- bismuth oxytelluride in I4/mmm, #139, iron substituting for bismuth (FeBi), 1 in 10: HSE06 density of states within about 0.4 eV of the Fermi level 0.134 states/eV per atom, spin polarisation near the Fermi level -0.72 %, net spin moment of the cell 3.978 μB, largest spin moment on one atom 3.555 μB
- nickel cobalt sulphide in I41/amd, #141, gallium substituting for nickel (GaNi), 1 in 4: MS0 density of states within about 0.4 eV of the Fermi level 0.497 states/eV per atom